First-principles data

| Compound | Symmetry | Case | Theory | Remark | Result |
|---|---|---|---|---|---|
| β-SiC | - | Er incorporated on the Si sublattice, 1×10²⁰ cm⁻³ of defects in the -1 charge state, neglecting phonon-carrier scattering | r2SCAN + T-matrix and Boltzmann transport | this method missed its lab check on dopants that give free carriers | mean phonon-defect scattering rate from the mass change alone (2 THz) 2.4 ns⁻¹; mean phonon-defect scattering rate from the mass change alone (3 THz) 26 ns⁻¹; mean phonon-defect scattering rate from the mass change alone (4 THz) 370 ns⁻¹; mean phonon-defect scattering rate from the mass change alone (6 THz) 160 ns⁻¹; mean phonon-defect scattering rate from the mass change alone (8 THz) 68 ns⁻¹; mean phonon-defect scattering rate from the mass change alone (12 THz) 62 ns⁻¹ |
| beta-Ga2O3 | No. 12 | Mg incorporated on the Ga sublattice, octahedral Ga position, defect charge -1, N_defect = 1 x 10^20 cm^-3, carrier scattering of phonons omitted | r2SCAN + T-matrix and Boltzmann transport | this method missed its lab check on dopants that give free carriers; the longest shear waves are probably too slow | mean phonon-defect scattering rate from the mass change alone (1 THz) 0.032 ns⁻¹ |
| ZnInGaO4 | No. 160 | La incorporated on the Ga sublattice, modeled as ordered, uncharged defects at 1E20/cm³ | HSE06 (partly with r2SCAN force constants) + T-matrix and Boltzmann transport | the same calculation in r2SCAN missed its lab check; the real, disordered material conducts heat much less well | mean phonon-defect scattering rate from the mass change alone (0.5 THz) 0.0053 ns⁻¹; mean phonon-defect scattering rate from the mass change alone (1 THz) 0.089 ns⁻¹; mean phonon-defect scattering rate from the mass change alone (1.5 THz) 0.53 ns⁻¹; mean phonon-defect scattering rate from the mass change alone (2 THz) 1.9 ns⁻¹; mean phonon-defect scattering rate from the mass change alone (3 THz) 3.8 ns⁻¹; mean phonon-defect scattering rate from the mass change alone (4 THz) 36 ns⁻¹ |
| alpha-Al2O3 | No. 167 | Ce incorporated on the Al sublattice, 1×10²⁰ cm⁻³ of defects in the +1 charge state, neglecting phonon-carrier scattering | r2SCAN + T-matrix and Boltzmann transport | this method missed its lab check on dopants that give free carriers | mean phonon-defect scattering rate from the mass change alone (2 THz) 1.8 ns⁻¹; mean phonon-defect scattering rate from the mass change alone (3 THz) 19 ns⁻¹; mean phonon-defect scattering rate from the mass change alone (4 THz) 230 ns⁻¹; mean phonon-defect scattering rate from the mass change alone (6 THz) 120 ns⁻¹; mean phonon-defect scattering rate from the mass change alone (8 THz) 75 ns⁻¹; mean phonon-defect scattering rate from the mass change alone (12 THz) 43 ns⁻¹ |